Computed values

crystal & space group & case & theory & remark & result \\
\hline
V_O defect in the interface region of a-Al$_2$O$_3$ on a-SiO$_2$ & - & 6.1 Å into the amorphous SiO2 from interface 1, total charge 0, reaction: among the atoms of Si-Si + H2O, a step that breaks O-H and forms Si-H & r2SCAN+rVV10 & one path at one site in one model; may include a change elsewhere in the stack; not checked against measurements & final-state energy on the reaction path, measured from the unreacted neutral site and isolated H$_2$O -4.13 eV \\
CH$_3$CH$_2$CH$_2$CH$_2$ adsorbed on the Al/Cu-terminated (001) surface of η2-CuAl, indexed with b < c < a & - & - & optB88-vdW//rev-vdW-DF2 & the same calculation in rev-vdW-DF2 missed its lab check & formation energy relative to CH$_4$(g) and H$_2$(g) 1.63 eV \\
the reaction Si2H6* + I* → SiH3SiH2* + HI* on Si-terminated TiSi(210) (axes b < c < a) & - & - & r2SCAN+rVV10//rev-vdW-DF2 & the same calculation in rev-vdW-DF2 missed its lab check; an adsorbate has partly split; only an estimate, as no saddle converged & activation energy relative to the separately adsorbed reactants 1.38 eV \\
hydroxylated α-cristobalite SiO$_2$(101) with 4.9 single silanols per nm² & - & reaction O-SiHMe2* + O3 → O-SiHMe(OOOMe)* (oxidant's insertion; following O-H* + SiH2Me2 → O-SiHMe2* + H2; the grafted Si is bonded to one O of the surface), in-plane supercell area 1.63 nm² & transition-state theory on HSE06-D3(BJ)//r2SCAN+rVV10 & not checked against measurements; a lower path may exist; a spin crossing wasn't calculated; one determinant describes ozone poorly; other bonds change too & common logarithm of the rate constant in s⁻¹ for the adsorbed reactant to cross the barrier at 300 °C 1.9; common logarithm of the rate constant in s⁻¹ for the adsorbed reactant to cross the barrier at 400 °C 3.3 \\
monoclinic HfO2 & P21/c & Nb on Hf's site next to Zr on Hf's site, charge 0, spin 1/2, about C1 symmetry, nucleus: O with 1 Nb at 2.04 Å, 1 Zr at 2.04 Å and 1 Hf at 2.14 Å, 2.04 Å from the atom with the most spin & PBEsol on HSE06 geometries & the sign means little, as η is near 1 & ¹⁷O nuclear quadrupole coupling e²Qq/h -1.16 MHz \\
monoclinic HfO$_2$, space group P21/c, doped with beryllium (3.12% of cation sites) and containing 1.56% compensating oxygen vacancies & - & on a (001) polar-phase template at -2% epitaxial strain, in its own energetically favored orientation, one Hf$_{31}$BeO$_{63}$ quasirandom configuration & r²SCAN & not checked against measurements & relative energy with respect to the ferroelectric Pca2_1 film -66.1 meV per formula unit \\
IGZO & P2/m & complex formed by Hf replacing In and Li replacing Zn (HfIn–LiZn), Ga and Zn ordered in rows, charge +1, spin 1/2, on the In site with 6 O at a mean 2.19 Å, about C1 symmetry, nucleus: Li with 5 O at 1.93 to 2.23 Å, part of the defect, 2.14 Å from the atom with the most spin & HSE & - & smallest-magnitude principal value of the ⁷Li hyperfine tensor 2.13 MHz; ⁷Li principal hyperfine coupling constant of intermediate magnitude -3.92 MHz; largest-magnitude principal value of the ⁷Li hyperfine tensor -4.65 MHz \\
β-Si$_3$N$_4$(0001) with 6.0 NH$_2$/nm² and 6.0 NH/nm² & - & band of the Si-N stretch of NH2 bonded to Si (mixed with the antisymmetric Si-N stretch of NH bonded to two Si; 3 modes per cell) at the reacting site after the step N-H* + N-Hf(NH2)3* → (N)2Hf(NH2)2* + NH3 (earlier: HfCl4 binds at N-H and loses Cl as HCl, then NH3 replaces the grafted group's Cl with NH2, releasing HCl (three times)), 1.5 nm² per periodic cell & GGA-PBEsol & the product may have lower forms & bond length averaged over the stretching bonds 1.723 Å \\
reaction ScCp2Cl* → Sc(cyclo[CCHCHCHCH])CpCl* + H* on Al/Sc-terminated Al3Sc(111) precovered with 6.9 CH3 per nm² & - & slab cell with a surface area of 2.03 nm² & optB88-vdW//rev-vdW-DF2 & the same calculation in rev-vdW-DF2 missed its lab check on clean surfaces' barriers; the barrier may be far too high, as the path may not begin at the reactant's lowest pose; the surface itself rearranges; the layer rearranges into a higher form than its reference, and a lower one may exist & intrinsic activation energy of the surface step, from the adsorbed reactant 1.85 eV; E$_a$,app (from the gas-phase reactant) 0.85 eV \\
Si-O bond-breaking step in the wet etch of Si(CH$_3$)(OH)$_2$-OSi(OH)$_3$ (cluster model of an organosilicate low-k dielectric) by aqueous OH⁻ with N(CH$_3$)$_4$⁺ & - & associative reaction path, 1 M etchant as a preformed complex, 3 added explicit waters & LC-ωPBE-D3(BJ)/SMD//B3LYP-D4 & this method missed its lab check; the change with temperature is unreliable & log10 of the pseudo-first-order Eyring rate constant per bond in s⁻¹ at 80 °C and 1 mol/L preassociated etchant 2.2 \\
B transport along the coincidence interface of Mo(110) with TiN(111), Ti-terminated & - & surface cell ratio 14:13, misorientation 0.8°, ε1 = 0.2% and ε2 = -2.7% in TiN & RPBE & the same calculation in r2SCAN missed its lab check; an idealized interface & B_i migration barrier, [$\bar{1}$11] direction 2.12 eV; B_i migration barrier, [1$\bar{1}$2] direction 2.12 eV \\
amorphous In-Ga-Zn oxide (In:Ga:Zn = 1:3:2) & - & O atom (bonded to 1 In and 2 Ga; 3.26 Å from the defect) at an O vacancy with one H 3.6 Å away (charge -1; as H on metal; the missing O was bonded to 1 Ga and 3 Zn; the metals nearest to the vacant site are Zn at 1.2 Å, Ga at 1.6 Å, Zn at 2.4 Å, Ga at 3.0 Å and Ga at 3.5 Å) & r²SCAN & not checked against measurements; a learned potential made the glass; metals trap two of the electrons, and in HSE06 such forms are almost never as stable as charge +1; without the cell's charged background, about 0.2 eV higher per unit of positive charge; with the core hole its sign may differ & initial-state O 1s binding energy relative to the average for oxygen in the defect-free film -0.03 eV; defect-induced initial-state shift in the O 1s binding energy of the same atom 0.16 eV \\
rhombohedral perovskite lanthanum aluminum oxide & - & vanadium replacing Al, minimum-energy configuration at every charge state & HSE & rough, as the host's stress is far from linear; not checked against measurements & shift per unit pressure of the (+2/+1) defect level measured from the valence band edge, E$_T$ − E$_V$ 7 meV/GPa; pressure derivative of the (+2/+1) level depth below the conduction-band minimum -16 meV/GPa \\
Mg_5 on bare Si(100)-p(2×2) featuring buckled surface dimers, no passivation & - & minimum-energy configuration found, non-reacted with the surface & GGA-PBEsol & the same calculation in r2SCAN+rVV10 missed its lab check; may include a change of the surface itself; an atom lies within the surface; a cluster changed between flat and heaped in this method & energy per atom to break the cluster up completely into isolated adatoms on the surface 0.11 eV; adatom detachment energy (one atom, final state an isolated adatom) 0.01 eV \\
SiO$_2$ on the basal planes of 4H-SiC & - & added N atom (bonded to 1 C at 1.62 Å and 3 Si at 1.90 to 1.96 Å; 0.1 Å into the 4H-SiC from the interface at the Si face (0001) of 4H-SiC) at a C dangling bond (backed by three Si, a C adatom over a second-layer C) with N in place of the C (charge +2; 0.1 Å into the 4H-SiC from the interface at the Si face (0001) of 4H-SiC) in a stack & HSE06 ΔSCF & atoms' shifts narrowly missed their lab check; one small model of the interface & N 1s BE (vs. 4H-SiC VBM, calibrated to one measured line) 399.21 eV \\
amorphous Ga-Zn oxide (Ga:Zn = 1:5) & - & O atom (bonded to 4 Zn; 2.95 Å from the defect) at an O vacancy (charge +2; the missing O was bonded to 4 Zn; nearest metals Zn at 2.0 Å, Zn at 2.2 Å, Zn at 2.6 Å, Zn at 2.9 Å and Zn at 3.3 Å) & HSE06 on r2SCAN geometries & such values missed their lab check; a learned potential made the glass & ¹⁷O C_Q -2.93 MHz \\